Crystal & Theory & Binding energy of the complex [kJ/mol] \\
\hline
insertion channel of the SiH(NH$_2$) + H$_3$Si-Br reaction & ωB97M-V (Psi4) & 10.49 \\
the insertion of Al(SiH3) into H3Si-Br & CCSD(T) (Psi4, basis: cc-pV(T+d)Z) & 12.55 \\